Simulation summary

A Hf atom (in C4H12HfN2; bonded to 2 N, and to 3 O of the surface) of the adsorbed product of the step O-H* + O-Hf(NMe2)3* → (O)2Hf(NMe2)2* + HNMe2 (earlier: Hf(NMe2)4 binds at O-H and loses NMe2 as HNMe2) on hydroxylated (001) face of monoclinic-phase HfO2 bearing 7.6 bridging OH groups per square nanometer (coverage 0.95 per nm²) was studied in PBEsol ΔSCF on r2SCAN+rVV10 geometries (remark: its lab check passed, but had no case like this; its calibration, in a metal, may not carry over; the product may have lower forms; less sure for a transition metal in a compound), where its core-level Hf 4f7/2 binding energy (from the vacuum level of the adsorbate-free surface, calibrated to one measured line) equals 20.56 eV.